Calculated properties

We ran rMS-RPBEl on Zn2Fe (I4/mmm) and found that its density of states within about 0.2 eV of the Fermi energy is 0.369 states/eV per atom, its mean Fermi speed is 6.136 10⁵ m/s, its degree of spin polarisation around EF is -18.06 % and its highest spin moment of any atom is 2.581 μ_B.

When the (010) Au3O4 surface (P21/c) (film thickness 13.6 Å) is calculated with r²SCAN-L, the density of states within about 0.2 eV of the Fermi energy is 0.616 states/eV per atom.

When TiAlSiN (P63mc) is calculated with DFT (PBEsol), the density of states within about 0.2 eV of the Fermi energy is 0.597 states/eV per atom.

We ran r2SCAN meta-GGA on the (010) SnSi3CGe3 surface (Amm2) (film thickness 16.5 Å) (remark: doubtful: the cells may differ in a second way, such as a distortion that only some of them made, so their differences needn't come from the stated change) and found that its density of states within about 0.2 eV of the Fermi energy is 0.257 states/eV per atom.

When the (100) surface of CaRhSb2 (P4/nmm) (10.8 Å film) is calculated with HSE06 hybrid DFT (remark: doubtful), the density of states within about 0.2 eV of the Fermi energy is 0.287 states/eV per atom.

When the (010) ordered Zr0.6Ti0.4N surface (Immm) (film thickness 8.9 Å) is calculated with HSE06 hybrid DFT, the density of states within about 0.2 eV of the Fermi energy is 0.431 states/eV per atom.

When a freestanding sheet of SnNbHfS6 (P312) (thickness 1 layer) is calculated with HSE06+D3(BJ), the density of states within about 0.2 eV of the Fermi energy is 0.145 states/eV per atom.

We ran DFT (PBEsol) on Ga2In2N3As (P3m1) and found that its density of states within about 0.2 eV of the Fermi energy is 0.068 states/eV per atom, its Voigt–Reuss–Hill shear modulus is 42.57 GPa, its modulus of elasticity (Hill average) is 113.8 GPa, its elastic tensor component C11 is 172.3 GPa, its elastic tensor component C12 is 90.87 GPa and its elastic tensor component C13 is 75.43 GPa.

When the (001) surface of Mo3Al2C (P4132) (6.8 Å film) is calculated with DFT (PBEsol), the density of states within about 0.2 eV of the Fermi energy is 0.687 states/eV per atom.

We ran r2SCAN meta-GGA on the (11-20) Ni4PdCo surface (P3m1) (film thickness 7.6 Å) and found that its density of states within about 0.2 eV of the Fermi energy is 1.005 states/eV per atom, its degree of spin polarisation around EF is -70.34 % and its highest spin moment of any atom is 2.051 μ_B.

We ran HISS on the (110) Zn4Zr5Sc surface (P4/mmm) (film thickness 9.2 Å) and found that its density of states within about 0.2 eV of the Fermi energy is 0.664 states/eV per atom.

When the (010) NiTaGe surface (Pnma) (film thickness 5.6 Å) is calculated with HSE06 hybrid DFT, the density of states within about 0.2 eV of the Fermi energy is 0.463 states/eV per atom.

We ran DFT (PBEsol) on the (100) Ti2Sc2Ge2N surface (I4/mmm) (film thickness 8.0 Å) and found that its density of states within about 0.2 eV of the Fermi energy is 0.946 states/eV per atom.

We ran HSE06 hybrid DFT on the (001) Fe13Si2 surface (C2/m) (film thickness 14.0 Å) and found that its density of states within about 0.2 eV of the Fermi energy is 0.288 states/eV per atom, its degree of spin polarisation around EF is -15.14 % and its highest spin moment of any atom is 3.273 μ_B.

We ran BEEF-vdW on CoFe4 (Fmmm) and found that its density of states within about 0.2 eV of the Fermi energy is 0.683 states/eV per atom, its degree of spin polarisation around EF is -16.61 % and its highest spin moment of any atom is 2.560 μ_B.

We ran HSE06 hybrid DFT on the (100) Pd2Co surface (C2/m) (film thickness 14.5 Å) and found that its density of states within about 0.2 eV of the Fermi energy is 0.294 states/eV per atom, its degree of spin polarisation around EF is -30.05 % and its highest spin moment of any atom is 2.501 μ_B.

When the (100) surface of ZrAg2 (I4/mmm) (7.0 Å film) is calculated with DFT-LDA, the density of states within about 0.2 eV of the Fermi energy is 1.113 states/eV per atom.

We ran rMS-RPBEl on Y4LaAs5 (C2/m) and found that its density of states within about 0.2 eV of the Fermi energy is 0.093 states/eV per atom.

We ran HSE06 hybrid DFT on the (100) CoLaBN surface (P4/nmm) (film thickness 16.6 Å) and found that its density of states within about 0.2 eV of the Fermi energy is 0.173 states/eV per atom.

When a (110) film of Ca2Pd3 (about 9 Å thick, with La for the outermost Ca) is calculated with optPBE-vdW, the density of states within about 0.2 eV of the Fermi energy is 0.414 states/eV per atom.

When the (110) Al3AuY4 surface (P4/mmm) (film thickness 10.1 Å) is calculated with DFT (PBEsol), the density of states within about 0.2 eV of the Fermi energy is 0.696 states/eV per atom.

When the (110) surface of ZrTi4Mn (C2/m) (7.8 Å film) is calculated with DFT-LDA (remark: doubtful: the cells may differ in a second way, such as a distortion that only some of them made, so their differences needn't come from the stated change), the density of states within about 0.2 eV of the Fermi energy is 1.490 states/eV per atom.

When the (110) SnV2 surface (I4/mmm) (film thickness 4.6 Å) is calculated with DFT (PBEsol), the density of states within about 0.2 eV of the Fermi energy is 1.721 states/eV per atom.

When ZnCuOS (P3m1) is calculated with vdW-DF2, the density of states within about 0.2 eV of the Fermi energy is 0.436 states/eV per atom and the mean Fermi speed is 3.442 10⁵ m/s.